Bi (space group Cmcm) | r2SCAN+rVV10 | permittivity at 633 nm (ε1): -18 | permittivity at 633 nm (ε2): 12
SnAu₁₀Sr (space group Pmmm, orthorhombic) | DFT-r2SCAN | permittivity at 633 nm (ε1): -8.6 | permittivity at 633 nm (ε2): 12
Pd6CuZn2 (space group P42/mnm) | DFT-r2SCAN | permittivity at 633 nm (ε1): -7.4 | permittivity at 633 nm (ε2): 19
Al₅Ga₆ (space group C2/m, monoclinic) | DFT-r2SCAN | permittivity at 633 nm (ε1): -46 | permittivity at 633 nm (ε2): 32
Ag₂Ba₃ (space group I4/mmm, tetragonal) | r2SCAN+rVV10 | permittivity at 633 nm (ε1): -0.99 | permittivity at 633 nm (ε2): 6.4
PtZr₂Hf (space group P4/mmm, tetragonal) | DFT-r2SCAN | permittivity at 633 nm (ε1): -9.9 | permittivity at 633 nm (ε2): 28
AlGaNiFe (space group F-43m, cubic) | DFT-r2SCAN | permittivity at 633 nm (ε1): -4.9 | permittivity at 633 nm (ε2): 23
Ga₃PtLa₄ (space group Pmm2, orthorhombic) | DFT-r2SCAN | permittivity at 633 nm (ε1): -2.6 | permittivity at 633 nm (ε2): 20
MgNiSi (space group Pnma) | DFT-r2SCAN | permittivity at 633 nm (ε1): -6.1 | permittivity at 633 nm (ε2): 14
Pt2InGa3 (space group Pmc21) | DFT-r2SCAN | permittivity at 633 nm (ε1): -8.3 | permittivity at 633 nm (ε2): 18
InLaSb₂ (space group P4/mmm, tetragonal) | r2SCAN+rVV10 | permittivity at 633 nm (ε1): -9.5 | permittivity at 633 nm (ε2): 11
HfCuGa (space group P63mc) | DFT-r2SCAN | permittivity at 633 nm (ε1): -0.65 | permittivity at 633 nm (ε2): 20